the gas-phase reaction Al(CH3)3 → Al(CH2)(CH3) + CH4 by r2SCAN+rVV10//PBE0-D3(BJ) (remark: the same calculation in ωB97M-V missed its lab check on main-group barriers) -> one-step enthalpy of activation, 298 K 298.8 kJ mol⁻¹
SiHN(CH3)2* -> SiN(CH3)2* + H* on δ-Ni2Si(100) with Ni termination, in the b < a < c setting by harmonic transition-state theory on RPBE//rev-vdW-DF2 -> 200 °C forward rate constant, log10(k/s⁻¹) 11.4, 300 °C forward rate constant, log10(k/s⁻¹) 11.8, 400 °C forward rate constant, log10(k/s⁻¹) 12.1, base-10 logarithm of the per-site reverse rate constant in s⁻¹ at 300 °C and unit coverages 12.7
tetragonal (P42/nmc) ZrO2 with Ca on 3.12% of the cation sites and compensating vacancies on 1.56% of the O sites, clamped to the polar phase's (001) plane at 0% biaxial strain, in its own lowest orientation, one quasi-random Zr31CaO63 cell by LDA (remark: not checked against measurements) -> ⟨ε∞⟩ 5.47
the reaction Al(Me-amd)(CH3)2* → Al(CH3)2* + Me-amd* on Al/Ni-terminated NiAl(110), Me-amd: N,N'-dimethylacetamidinate by harmonic transition-state theory on r2SCAN+rVV10//rev-vdW-DF2 (remark: the same calculation in rev-vdW-DF2 missed its lab check on barriers) -> 200 °C forward rate constant, log10(k/s⁻¹) 10.5, 300 °C forward rate constant, log10(k/s⁻¹) 11.0, 400 °C forward rate constant, log10(k/s⁻¹) 11.4, base-10 logarithm of the per-site reverse rate constant in s⁻¹ at 300 °C and unit coverages 9.8, base-10 logarithm of the reactive sticking coefficient at 300 °C 0.0
gaseous ZrH2F2, name: difluorodihydridozirconium by ωB97M-V//ωB97X-D3(BJ) (remark: not checked against measurements) -> IP_vert 11.39 eV, first adiabatic ionization energy (cation relaxes to a rearranged structure) 8.62 eV, vertical electron affinity 0.46 eV, adiabatic EA 0.81 eV, vertical electron detachment energy of the anion 1.17 eV
hydroxylated monoclinic HfO2(-111), with 2.3 terminal OH and 2.3 bridging OH per nm², reaction O-H* + HfBr4 → O-HfBr3* + HBr (first ligand exchange), 1.31 nm² cell by r2SCAN+rVV10 (remark: this method missed its lab check on barriers; a lower path may exist; other bonds change too) -> ΔE‡ (from the adsorbed state) 0.79 eV, TS energy vs. separated reactants -2.04 eV, reverse barrier from an intermediate 1.16 eV, overall activation energy, largest rise from any state to a later one, with desorption included 1.31 eV
amorphous Ga-Zn oxide (Ga:Zn = 1:5), O atom (neighbours Zn at 1.84 Å (which has 4 O), Zn at 1.89 Å (4 O), Zn at 1.91 Å (3 O); 2.93 Å from the defect) at interstitial H (charge -1; as H on metal; nearest metals Zn at 1.6 Å, Zn at 1.7 Å, Zn at 3.2 Å, Zn at 3.2 Å and Zn at 3.2 Å) by LAK ΔSCF on r2SCAN geometries (remark: not checked against measurements; a learned potential made the glass; usually not the lowest form at this charge; without the cell's charged background, about 0.2 eV higher per unit of positive charge) -> ΔBE(O 1s) relative to the O mean in the defect-free film -0.97 eV
Mg-doped antipolar orthorhombic Pbca HfO2 with 9.38% Mg on the cation sites and 4.69% charge-compensating O vacancies on the O sites, zero pressure, one Hf29Mg3O61 SQS by r2SCAN+rVV10 -> Bader charge of Mg (average) 1.77 e, Bader charge of Hf (average) 2.72 e, Bader charge of O (average) -1.38 e